Computed values

Task: estimate the DFT (r2SCAN) result for NaPb2OsO6 in P21/c.
Answer: E_form -1.34 eV per atom

Task: estimate the DFT (r2SCAN) result for Ni6Cu5Zn in Immm.
Answer: E_form 0.02 eV per atom

Task: estimate the DFT (r2SCAN) result for CaNiCu in Imma.
Answer: E_form -0.11 eV per atom

Q: What does DFT (r2SCAN) give for Ni5PtSn2 in I4/mmm?
A: The E_form is -0.18 eV per atom.

Q: What does DFT (r2SCAN) give for Cs3HoNb2O8 in P-3m1?
A: The E_form is -2.85 eV per atom.

Task: estimate the DFT (r2SCAN) result for Cr4Mn2Ga3N3 in C2/c.
Answer: E_form -0.48 eV per atom

Q: What does DFT (r2SCAN) give for Sr3PrRhO6 in R-3c?
A: The E_form is -2.71 eV per atom.

Q: What does r2SCAN+U give for NiSnF6 in R-3?
A: The E_form is -2.59 eV per atom.

Task: estimate the DFT (r2SCAN) result for PtCu5Au6 in Immm.
Answer: E_form -0.05 eV per atom

Q: What does DFT (r2SCAN) give for RhIn8Bi2 in Cm?
A: The E_form is -0.08 eV per atom.

Task: estimate the DFT (r2SCAN) result for V2W3Al in C2/m.
Answer: E_form -0.08 eV per atom

Task: estimate the DFT (r2SCAN) result for Sr3Ge5 in Fdd2.
Answer: E_form -0.58 eV per atom

Task: estimate the DFT (r2SCAN) result for CaScRh4 in F-43m.
Answer: E_form -0.58 eV per atom

Q: What does DFT (r2SCAN) give for alumina (Al2O3) in C2/c?
A: The E_form is -3.27 eV per atom.
Experiment gives Al2O3 (alpha, R-3c) a formation enthalpy of -3.469 eV/atom (298 K).

Q: What does r2SCAN+rVV10 give for RbLaP2S6 in P21/c?
A: The E_form is -1.21 eV per atom.

Q: What does DFT (r2SCAN) give for Ta3Ru3Pt2 in Pmmm?
A: The E_form is -0.53 eV per atom.